Computed values

[MoF₃(OH)₃]²⁻ in aqueous solution (octahedral, S = 1) was studied in B3LYP-D4/C-PCM with 12 explicit outer waters (remark: a species may have a lower form), where its av. Mo–F bond distance equals 2.046 angstrom, its average Mo–O distance to the hydroxo ligands equals 1.986 angstrom, its number of H-bonds donated to outer-shell waters equals 3 and its count of accepted hydrogen bonds from outer-sphere water equals 9.

the gas-phase reaction SiCl3(O2CH) → SiCl3 + O2CH was studied in a collision-limit estimate on ωB97M(2)//PBE0-D3(BJ) (remark: not checked against measurements), where its maximum possible log10 k∞ at 200 °C, k∞ in s⁻¹ equals -35.2, its maximum possible log10 k∞ at 300 °C, k∞ in s⁻¹ equals -25.7 and its maximum possible log10 k∞ at 400 °C, k∞ in s⁻¹ equals -19.0.

Within PBEsol on r2SCAN geometries, Feᵢ diffusion in titanium(III) nitride in Fm3̄m (remark: not checked against measurements) is found to have a 3D migration barrier of 0.75 eV and a formation energy of the highest transition state for Fe migration, referenced to bulk Fe of 7.11 eV.

Within ωB97M-V//ωB97X-D3(BJ), the gas-phase dissociative ionization e⁻ + HfCl3(SMe) → HfCl2(SMe)⁺ (rearranged) + Cl + 2 e⁻ (remark: not checked against measurements) is found to have a thermodynamic energy threshold E_thr at 0 K of 12.49 eV.

a supported Au_3 cluster on bare TaC(100) (lowest total energy among the structures sampled, no cluster-surface reaction) was studied in RPBE (remark: the same calculation in r2SCAN+rVV10 missed its lab check), where its E_b/n relative to isolated adatoms (positive = attractive) equals 0.04 eV, its adatom detachment energy (one atom, final state an isolated adatom) equals 0.03 eV, its ΔE per atom relative to bulk metal equals 0.35 eV and its cohesive energy per atom of the adsorbed cluster, including its bonding to the surface, vs. free atoms (positive = bound) equals 2.11 eV.

An O atom (bonded to 2 In and 1 Ga; 3.04 Å from the defect) at an O vacancy (charge 0; the missing O was bonded to 2 Ga and 1 Zn; nearest metals Ga at 1.4 Å, Ga at 1.5 Å, Zn at 2.8 Å, In at 2.9 Å and In at 3.4 Å) in amorphous InGaZnO4 was studied in LAK on r2SCAN geometries (remark: such values missed their lab check; a learned potential made the glass; includes a lasting rearrangement of the glass), where its C_Q (e²qQ/h) of ¹⁷O equals -4.76 MHz.

loss of one H from SiH₃OC(CH₃)(CHC(CH₃)(O))* to form SiH₂OC(CH₃)(CHC(CH₃)(O))* and H* on mixed Co/Si-terminated CoSi(100) was studied in harmonic transition-state theory on r2SCAN+rVV10//rev-vdW-DF2 (remark: the same calculation in rev-vdW-DF2 missed its lab check on barriers; it probably has a faster way to split; the slab's lower magnetic state isn't used), where its log10 of the backward rate constant in site⁻¹ s⁻¹ at 300 °C and unit coverages equals 7.7 and its reactive sticking coefficient at 300 °C (log10) equals 0.0.

substitutional W on an Ga site with added H near the amorphous Al₂O₃/amorphous InGa₃Zn₂O₈ interface (at a depth of 0.6 Å in amorphous InGa₃Zn₂O₈ from interface 1) was studied in HISS (remark: one site in one model; includes a wider rearrangement of the stack; the passivant doesn't stay bonded at the defect; not checked against measurements), where its energy released on binding a free H atom, with the defect in charge state +3 both before and after equals 2.13 eV.

AlHI₂* dissociation to AlI₂* + H* on the CoAl(110) surface exposing both Al and Co was studied in harmonic transition-state theory on r2SCAN+rVV10//rev-vdW-DF2 (remark: the same calculation in rev-vdW-DF2 missed its lab check on barriers; an adsorbate has partly split; only an estimate, as no saddle converged; the slab's lower magnetic state isn't used), where its log10 of the forward rate constant in s⁻¹ at 200 °C equals 7.8, its log10 of the forward rate constant in s⁻¹ at 300 °C equals 8.6 and its log10 of the forward rate constant in s⁻¹ at 400 °C equals 9.2.

Within ωB97X-D3(BJ), gaseous Zr(SiCl3)Cl3⁻ (doublet, anion of: trichloro(trichlorosilyl)zirconium) is found to have a d(Zr–Si) of 2.668 angstrom, a smallest zirconium–chlorine internuclear separation (central atom to ligand) of 2.390 angstrom, a longest Zr–Cl distance from the central atom to a ligand of 2.411 angstrom, a smallest angle between two Zr–Cl bonds at the same Zr atom of 109 °, a maximum Cl-Zr-Cl angle of 126 ° and a smallest Cl–Zr–Si bond angle of 98 °.

Within DD-RSH-CAM, C_P in indium monophosphide (remark: this method missed its lab check) is found to have a highest stable charge state of 0.00 e and a lowest value of q among the stable charge states of -1 e.

one Si atom adsorbed on bare β-Mo₂N-type tetragonal W₂N(001) was studied in r2SCAN+rVV10 (remark: this method missed its lab check on barriers; the slab's magnetism may be an artefact; the surface is metastable, as it has a lower form), where its minimum activation energy for surface diffusion by hopping equals 1.728 eV.

a free-standing (101) film of 3 cation layers cut from tetragonal (P42/nmc) HfO2 (indexed on a 3.6 × 3.6 × 5.2 Å cell, in-plane lattice relaxed, with areas as cut, bare) was studied in r2SCAN+rVV10 (remark: not checked against measurements; the film left that phase as it relaxed, and what it became depends on the search), where its slab energy in excess of the bulk crystal divided by the total area of both surfaces equals 1.249 J m-2, its E − E(bulk monoclinic P21/c) equals 708.8 meV per cation and its magnitude of the vacuum-level step across the film equals 0.00 eV.

Within harmonic transition-state theory on RPBE//rev-vdW-DF2, the reaction CH₃CHCH₂(a) → CH₃CCH₂(a) + H(a) on Al-terminated γ-TiAl(110) is found to have a log10 of the forward rate constant in s⁻¹ at 200 °C of 1.1, a log10 of the forward rate constant in s⁻¹ at 300 °C of 2.7, a log10 of the forward rate constant in s⁻¹ at 400 °C of 3.9, a log10 of the backward rate constant in site⁻¹ s⁻¹ at 300 °C and unit coverages of 5.4 and a reactive sticking coefficient at 300 °C (log10) of -14.1.

zirconium diarsenide in Pnma (r2SCAN-optimized geometry with lattice parameters b < a < c) was studied in GGA-PBEsol, where its ballistic conductance per unit area across the (001) plane equals 0.0584 ×10¹⁵ S/m², its ballistic conductance per unit area across the (100) plane equals 0.131 ×10¹⁵ S/m², its ballistic conductance per unit area across the (010) plane equals 0.0972 ×10¹⁵ S/m², its ballistic conductance per unit area across the (110) plane equals 0.109 ×10¹⁵ S/m², its ballistic conductance per unit area across the (101) plane equals 0.113 ×10¹⁵ S/m² and its ballistic conductance per unit area across the (011) plane equals 0.0942 ×10¹⁵ S/m².

A Zn atom (bonded to 4 O; 3.52 Å from the defect) at interstitial H (charge +1; as a hydroxyl; nearest metals Zn at 2.5 Å, Zn at 2.7 Å, In at 2.7 Å, Zn at 2.7 Å and Ga at 2.8 Å) in amorphous In-Ga-Zn-O (In:Ga:Zn = 1:3:6) was studied in LAK on r2SCAN geometries (remark: such values missed their lab check; a learned potential made the glass; includes a lasting rearrangement of the glass), where its zinc-67 quadrupolar coupling C_Q equals -29.5 MHz.

Within harmonic transition-state theory on RPBE//rev-vdW-DF2, *MoO(CH₂CHCHCH₂) → *Mo(CH₂CHCHCH₂) + *O over Mo(110) (remark: no saddle was found on the path) is found to have a log10 of the backward rate constant in site⁻¹ s⁻¹ at 300 °C and unit coverages of 7.0.

ZrO₂:(Gd,Ta) in the polar Pca2₁ phase, on 3.12% and 3.12% of cation sites respectively (no applied stress, random alloy modelled by one Zr₃₀GdTaO₆₄ SQS, single-domain, axis convention: 1 the longest axis, 3 parallel to P on the fluorite-referenced branch) was studied in DFT-LDA (remark: not checked against measurements), where its piezo coefficient d33 equals -3.7 pm/V, its piezo coefficient d31 equals -0.9 pm/V, its piezo coefficient d32 equals -2.8 pm/V, its piezo coefficient d15 equals -2.0 pm/V, its piezo coefficient d24 equals 9.3 pm/V and its piezoelectric strain coefficient d33,f of a laterally clamped film, along c equals -5.00 pm/V.

Within r2SCAN-D4/SMD//B3LYP-D4, Si-H oxidation in Si(GeH₃)₂(OH)-H (SiGe model cluster) by CH3COOOH(aq) (multistep oxidation in 1 M etchant with 3 extra explicit solvent waters) (remark: this method missed its lab check) is found to have a free energy of the pre-reaction complex with respect to the isolated reactants at 25 °C of 19.7 kJ mol⁻¹, a first transition-state Gibbs energy referenced to infinitely separated reactants (silicon–oxygen bond formation and 2 hydrogen transfers, 25 °C) of 57.5 kJ mol⁻¹, a ΔG of the first intermediate (adduct) vs. separated reactants at 25 °C of 52.7 kJ mol⁻¹, a Gibbs free energy of TS2 (2 H transfers) relative to the separated reactants at 25 °C of 57.1 kJ mol⁻¹, a ΔG(IM2) relative to isolated reactants (adduct, T = 25 °C) of 34.1 kJ mol⁻¹ and a Gibbs energy of the third transition state relative to the separated reactants (H-O forms, Si-H breaks, O-O breaks and 3 H transfers, 25 °C) of 54.6 kJ/mol.

antiperovskite La₃AlN in Pm3̄m (geometry optimized at the r²SCAN level) was studied in HSE (remark: without dispersion, so weakly bound layers or chains may lie too far apart), where its Fermi velocity averaged over the Fermi surface equals 5.72 ×10⁵ m/s.

Within r2SCAN-D4//ωB97X-D3(BJ), the reaction CH₃CF₃(g) + e⁻ → CH₃CF₂⁻(g) + F(g) (parent molecule: 1,1,1-trifluoroethane) (remark: not checked against measurements) is found to have a thermodynamic energy threshold E_thr at 0 K of 4.79 eV.

Within rev-vdW-DF2//r2SCAN+rVV10, the reaction [C5H6O2]H* + TiCl4 → [C5H6O2]TiCl3* + HCl at a full inhibitor layer of acetylacetone (enol) (bound by Hacac → C5H7O2* + ½ H2; 2.5 per nm²) on bare Ru(0001) slab (lateral cell area: 1.57 nm²) (remark: not checked against measurements) is found to have a reaction energy including product desorption, relative to the separated reactants of 0.15 eV.

Within r²SCAN, an O atom (bonded to 4 In; 3.92 Å from the defect) at interstitial H (charge -1; as H on metal; nearest metals In at 1.8 Å, In at 2.0 Å, In at 2.2 Å, In at 3.0 Å and In at 3.4 Å) in amorphous In2O3 (remark: not checked against measurements; a learned potential made the glass; usually not the lowest form at this charge; includes a lasting rearrangement of the glass; without the cell's charged background, about 0.2 eV higher per unit of positive charge; with the core hole its sign may differ) is found to have an O 1s BE shift (initial state only) vs. mean O BE of the defect-free film of 0.05 eV and an initial-state ΔBE(O 1s) vs. the same atom without the defect of 0.00 eV.

The reaction AsH2C(CH3)3(g) → AsHC(CH3)3* + H* (dissociative adsorption; AsHC(CH3)3 goes to the Ga atom and H to the As atom) at a threefold atom at the trench's edge and the dimer atom that it bears (bare Ga and bare As) on GaAs(001)-β2(2×4), clean (2.55 nm² slab cell) was studied in HSE06-D3(BJ)//r2SCAN+rVV10 (remark: r2SCAN+rVV10 missed its lab check on barriers), where its activation energy from the adsorbed state equals 1.17 eV, its transition-state energy relative to the separated reactants equals -0.27 eV and its energy barrier of the reverse step equals 0.91 eV.

Within HSE, an adatom of H on free-standing monolayer MoS2 (2H) under 4% biaxial tension is found to have a charge state with the lowest formation energy at midgap E_F of 1 e, a most positive stable charge state of 1 e and a smallest stable q (signed) of 0.00 e.

Within B2GP-PLYP-D3(BJ)//ωB97X-D3(BJ), the gas-phase dissociative electron attachment e⁻ + SbH2(OiPr) → SbH2 + OiPr⁻ (remark: not checked against measurements) is found to have a thermodynamic energy threshold E_thr at 0 K of 1.04 eV.

Within CCSD(T)//ωB97X-D3(BJ), the gas-phase ion-pair formation e⁻ + MoO2(OMe) → MoO(OMe)⁺ + O⁻ + e⁻ (remark: not checked against measurements; some of this molecule's thresholds have a large triples correction) is found to have a thermodynamic energy threshold E_thr at 0 K of 12.73 eV.

Within rev-vdW-DF2, the transition state for diffusion of B into the Al-terminated θ-CuAl2(001) surface (1.4 B atoms/nm², between its most stable site on the surface and that up to 2.15 Å deep) is found to have a vibrational wavenumber of B in the frozen host (lower of two modes normal to the path) of 394 cm-1 and a higher of the two B vibrational frequencies perpendicular to the path (host atoms fixed) of 618 cm-1.

iridium in Fm3̄m (pure shear stress on the (110) plane in the [11̄0] direction) was studied in r²SCAN, where its minimum eigenvalue of the acoustic tensor at 7% shear strain equals 175.5 GPa and its minimum eigenvalue of the acoustic tensor at 10.5% shear strain equals 155.6 GPa.

Within r2SCAN+rVV10, the clean Ag(100) surface after uptake of 0.8 Br atoms/nm² (lateral cell area of 1.33 nm²) is found to have a broken backbonds per supercell of 0.0.

Within CCSD(T)//ωB97X-D3(BJ), the gas-phase DI channel e⁻ + SF₂Br → 2e⁻ + SF₂⁺ + Br (remark: not checked against measurements) is found to have a thermodynamic energy threshold E_thr at 0 K of 10.44 eV.

Within r2SCAN with spin–orbit coupling, Mg₂Ir₅ZnB₂ in P4/mbm (geometry optimized at the r²SCAN level) is found to have a Fermi velocity averaged over the Fermi surface of 5.99 ×10⁵ m/s.